Calculated properties

Calculations on Bi6 S2 Se2 Te5 [C2/m, #12] with rVV10 yield a hole eff. mass (directional harmonic avg.) of 0.172 m_e, a VRH shear modulus G of 18.04 GPa, an E_Hill of 45.52 GPa and an isotropic Poisson ratio (VRH) of 0.262.
Calculations on Hg4 Pb1 Te5 [Imm2, #44] with DFT-PBEsol yield a hole eff. mass (directional harmonic avg.) of 1.184 m_e.